Computed values

According to r²SCAN, Ti4CuO2 (R-3m, no. 166) has a density of 5.58 g/cm³, an energy above competing phases of 130 meV/atom, a cohesive energy of 5.63 eV/atom and a states at Fermi level of 0.61 per eV per atom. According to r²SCAN, Pd6GaAl (P4/mmm, no. 123) has a density of 10.45 g/cm³, an energy above competing phases of 55 meV/atom, a cohesive energy of 4.40 eV/atom and a states at Fermi level of 0.78 per eV per atom. At the r²SCAN+rVV10 level, SrPb2SnTe4 (P4/mmm, no. 123) shows a density of 6.81 g/cm³, an energy above competing phases of 18 meV/atom and a cohesive energy of 3.51 eV/atom. At the r²SCAN level, Li4CaZn2 (Cmmm, no. 65) shows a density of 2.27 g/cm³, an energy above competing phases of 30 meV/atom, a cohesive energy of 1.73 eV/atom and a states at Fermi level of 0.43 per eV per atom. According to r²SCAN, ZrVP (Pnma, no. 62) has a density of 6.27 g/cm³, an energy above competing phases of -120 meV/atom, a cohesive energy of 5.80 eV/atom and a states at Fermi level of 0.44 per eV per atom. According to r²SCAN, LaFe2Al10 (Cmcm, no. 63) has a density of 4.17 g/cm³, an energy above competing phases of 8 meV/atom, a cohesive energy of 4.07 eV/atom and a states at Fermi level of 0.43 per eV per atom. At the r²SCAN level, Ca2P6O17 (P21, no. 4) shows a density of 2.84 g/cm³, an energy above competing phases of 13 meV/atom and a cohesive energy of 5.46 eV/atom. At the r²SCAN level, half-Heusler HfNiSn shows a density of 10.57 g/cm³, an energy above competing phases of -197 meV/atom and a cohesive energy of 5.45 eV/atom. Experimentally, it has a density of 10.5 g/cm³ (AgAsMg type, powder, X-ray density). According to r²SCAN, CaSc2S4 (Pnma) has a density of 2.95 g/cm³, an energy above competing phases of -4 meV/atom and a cohesive energy of 5.41 eV/atom. According to r²SCAN, CdGaSbTe (R3m, no. 160) has a density of 5.62 g/cm³, an energy above competing phases of 44 meV/atom and a cohesive energy of 2.54 eV/atom. At the r²SCAN level, TlFe2Cl6 (P-31m, no. 162) shows a density of 3.58 g/cm³, an energy above competing phases of 15 meV/atom and a cohesive energy of 3.28 eV/atom. At the r²SCAN+U level, BaCo2Si2O7 (C2/c, no. 15) shows a density of 4.41 g/cm³ and an energy above competing phases of -10 meV/atom.